Computed values

Formula & Space group & Method & Result \\
\hline
Mg$_{2}$ScMoO$_{6}$ (magnesium scandium molybdenum oxide) & No. 1 & r²SCAN+U & V$_{zz}$(Sc) 2.73 ×10²¹ V/m²; η of the EFG at Sc 0.32; magnitude of e²qQ/h at the Sc site 14.5 MHz; highest Sc NQR frequency 3.08 MHz; V$_{zz}$(Mo) 10.7 ×10²¹ V/m²; η of the EFG at Mo 0.10 \\
LiCm$_{2}$HO$_{3}$ & No. 71 & r²SCAN & ΔE$_{f}$ -2.64 eV/atom \\
BaSeO4 & P21/c & r²SCAN & mean net atomic charge of Ba from Bader analysis 1.71 e; mean net atomic charge of Se from Bader analysis 2.97 e; mean net atomic charge of O from Bader analysis -1.17 e \\
Zr$_{2}$ON$_{2}$ & No. 1 & r²SCAN + spin-orbit coupling & spin splitting of the valence band 11 meV; conduction band spin-splitting energy 0.00 meV \\
Rb$_{2}$Bi$_{2}$S$_{3}$F$_{2}$ & No. 12 & r²SCAN+rVV10 & n(S 3p) per atom summed over filled states 4.8; S 3p-band center vs. VBM (occupied states) -1.81 eV; n(F 2p) per atom summed over filled states 5.7; F 2p-band center vs. VBM (occupied states) -4.15 eV \\
LuCu$_{3}$Fe$_{4}$O$_{12}$ (lutetium copper iron oxide) & No. 204 & r²SCAN & antiferromagnetic transition temperature 613 K; magnetic transition temperature (MFA) 850 K; Curie–Weiss θ -888 K; magnon bandwidth 101 meV; spin-wave velocity along the fastest direction 31 km/s \\
Fe$_{2}$WO$_{6}$ (iron tungsten oxide) & No. 60 & r²SCAN+U & modulus of rigidity (G) 85.1 GPa; elastic modulus (E) 224 GPa; Poisson's coefficient ν 0.32; ρ 6.82 g/cc; bulk modulus 206 GPa; A$_{U}$ 0.23 \\
NiGeTe$_{4}$ & No. 10 & r²SCAN+rVV10 & plasma energy ħω_p 3.78 eV; Fermi-surface rms average of v$_{F}$ 4.90 ×10⁵ m/s; ρλ 18.1 ×10⁻¹⁶ Ω m²; smallest intraband plasma frequency 3.63 eV; largest principal plasma frequency 3.99 eV; resistivity–mean free path product along the best axis 16.1 ×10⁻¹⁶ Ω m² \\
Fe-Rh-Pt compound Fe$_{2}$Rh$_{4}$Pt$_{3}$ & No. 2 & r²SCAN & mean net atomic charge of Fe from Bader analysis 0.84 e; mean net atomic charge of Rh from Bader analysis -0.07 e; mean net atomic charge of Pt from Bader analysis -0.47 e \\
Ba-Sr-In compound Ba$_{5}$Sr$_{5}$In$_{2}$ & No. 12 & r²SCAN & calculated band-gap energy 0.00 eV \\
Ag2Co3F8 & C2/m & r²SCAN+U shifted to the HSE06 gap & index of refraction at 589 nm for light polarized 38° from the c-axis 1.60; principal refractive index at 589 nm (35° from a) 1.61; index of refraction along b at a wavelength of 589 nm 1.64 \\
Ag-Au compound AgAu$_{6}$ & No. 148 & r²SCAN & mean net atomic charge of Ag from Bader analysis 0.27 e; mean net atomic charge of Au from Bader analysis -0.04 e \\
PtSi (platinum silicide) & No. 63 & r²SCAN & orbital-resolved DOS at E$_{F}$ for Pt 5d (eV⁻¹ per Pt atom) 0.14; orbital-resolved DOS at E$_{F}$ for Si 3p (eV⁻¹ per Si atom) 0.28 \\
C$_{17}$H$_{21}$NO & No. 2 & r²SCAN+rVV10 & V$_{zz}$(O) -15.3 ×10²¹ V/m²; η of the EFG at O 0.21; magnitude of e²qQ/h at the O site 9.50 MHz; highest O NQR frequency 2.82 MHz; V$_{zz}$(N) -7.76 ×10²¹ V/m²; η of the EFG at N 0.12 \\
NaAcCl$_{4}$ (sodium actinium chloride) & No. 141 & r²SCAN+rVV10 & calculated minimum vertical band gap in the presence of SOC 5.15 eV \\
RbMgMnTe$_{3}$ (rubidium magnesium manganese telluride) & No. 11 & r²SCAN+rVV10 & net magnetic moment μ 0.00 Bohr magnetons per atom \\
K$_{2}$Cu$_{2}$HfS$_{4}$ (potassium copper hafnium sulfide) & No. 12 & r²SCAN & effective electron mass in the b direction 0.26 m_0; m$_{e}$* at 2° from c 0.73 m_0; conduction-band effective mass 2° off the bc-plane normal 2.9 m_0 \\
HgBeTe2 & P-4m2 & r²SCAN+rVV10 & B/G ratio 2.32; longitudinal wave speed c$_{L}$ 3.43 km/s; transverse sound velocity 1.79 km/s; Debye-averaged speed of sound 2.01 km/s; Θ$_{D}$ 197 K; lower limit of lattice thermal conductivity 0.42 W/m·K \\
VRu2Pt & P4/mmm & r²SCAN & mean net atomic charge of V from Bader analysis 1.28 e; mean net atomic charge of Ru from Bader analysis -0.17 e; mean net atomic charge of Pt from Bader analysis -0.94 e \\
SbCl$_{5}$ & No. 194 & r²SCAN+rVV10 shifted to the HSE06 gap & absorption threshold for vertical transitions at α = 1 μm⁻¹ 3.37 eV; calculated excess of the optical onset over the energy gap 0.51 eV; absorption threshold for vertical transitions at α = 10 μm⁻¹ 4.14 eV; α at 589 nm (direct transitions only) 0.00 per μm; photovoltaic efficiency limit of a 0.5 μm film from direct optical transitions 1.7 % \\
W$_{6}$Fe$_{6}$C (tungsten iron carbide) & No. 227 & r²SCAN & density of states at the Fermi level 0.59 per eV per atom \\
Ta-Ni-Al compound TaNi$_{4}$Al$_{5}$ & No. 123 & r²SCAN & n(Ta 5d) per atom summed over filled states 4.2; mean energy of the filled tantalum 5d states measured from the Fermi level -2.49 eV; n(Ni 3d) per atom summed over filled states 9.0; mean energy of the filled nickel 3d states measured from the Fermi level -2.42 eV; n(Al 3p) per atom summed over filled states 2.4; mean energy of the filled aluminum 3p states measured from the Fermi level -4.44 eV \\
Ti4VSe8 & C2/m & r²SCAN & volume per atom 21.0 Å^3/atom \\
SrTeO$_{3}$ & No. 5 & r²SCAN shifted to the HSE06 gap & absorption threshold for vertical transitions at α = 1 μm⁻¹ 4.79 eV; calculated excess of the optical onset over the energy gap 0.07 eV; absorption threshold for vertical transitions at α = 10 μm⁻¹ 5.13 eV; α at 589 nm (direct transitions only) 0.00 per μm; photovoltaic efficiency limit of a 0.5 μm film from direct optical transitions 0.0 % \\